Calculated properties

crystal  space group  system  functional  remark  result  experiment
SrNiCuZn  R3m  substitutional platinum impurity at the nickel site, substituted fraction x = 1/8  PBEsol  -  N(E) within ~0.4 eV of EF 0.486 states/eV per atom  -
Hf2PtAl2  P4/mbm  -  r2SCAN+SOC  -  N(E) within ~0.4 eV of EF 0.351 states/eV per atom  -
Ta8Cr  I4/mmm  -  r2SCAN  -  N(E) within ~0.4 eV of EF 1.203 states/eV per atom  -
Ti4NiAgAl6  Imm2  neutral O interstitial, 24-atom cell  LDA  -  N(E) within ~0.4 eV of EF 0.595 states/eV per atom  -
NbMoGe4  C2/m  substitutional rhenium impurity at the molybdenum site, substituted fraction x = 1/6  vdW-DF3-opt1  -  N(E) within ~0.4 eV of EF 0.340 states/eV per atom  -
Bi3Se4  R-3m  -  rVV10  -  N(E) within ~0.4 eV of EF 0.410 states/eV per atom  -
YNbN2  P6_3/mmc  substitutional tantalum impurity at the niobium site, substituted fraction x = 1/8  MVS  doubtful: the average over energy may be far from the value at the Fermi level itself, and can even change the other way  N(E) within ~0.4 eV of EF 0.024 states/eV per atom  -
Sc10Sb3As5Se2  Pm  -  PBEsol  -  N(E) within ~0.4 eV of EF 0.293 states/eV per atom; mixing energy relative to Sc5Sb4Se and Sc5As4Se in the I4/m structure 24.56 meV atom⁻¹  -
La8FeGa2  P-1  -  r2SCAN+rVV10+SOC  -  N(E) within ~0.4 eV of EF 0.906 states/eV per atom  -
CoPd  P3m1  -  LDA (VWN)  -  N(E) within ~0.4 eV of EF 1.140 states/eV per atom; electron spin polarization in an energy window around EF -47.53 %; largest local magnetic moment (spin contribution) 1.849 μ_B  CoPd (phase not stated): ordered moment = 1.97 μB (for Co, neutron diffraction)
Ba2CaRuSe6  C2/m  -  PBEsol  -  N(E) within ~0.4 eV of EF 0.677 states/eV per atom; electron spin polarization in an energy window around EF -2.06 %; largest local magnetic moment (spin contribution) 0.075 μ_B  -
V3RhAu  I4mm  substitutional silver impurity at the rhodium site, substituted fraction x = 1/5  PBEsol  -  N(E) within ~0.4 eV of EF 0.884 states/eV per atom  -
MgTi4O8  I-4m2  -  vdW-DF2  doubtful: the average over energy may be far from the value at the Fermi level itself, and can even change the other way  N(E) within ~0.4 eV of EF 0.387 states/eV per atom  -
KHfTe2  R3m  -  r2SCAN  -  N(E) within ~0.4 eV of EF 0.466 states/eV per atom  -
TaMn2Ga  P4/mmm  substitutional vanadium impurity at the tantalum site, substituted fraction x = 1/8  r2SCAN  doubtful  N(E) within ~0.4 eV of EF 0.637 states/eV per atom; electron spin polarization in an energy window around EF -7.02 %; total spin magnetic moment of the cell 25.68 μ_B; largest local magnetic moment (spin contribution) 2.430 μ_B  -
Zr3TiWSi3  P-6c2  substitutional niobium impurity at the titanium site, substituted fraction x = 1/4  r2SCAN  -  N(E) within ~0.4 eV of EF 0.550 states/eV per atom  -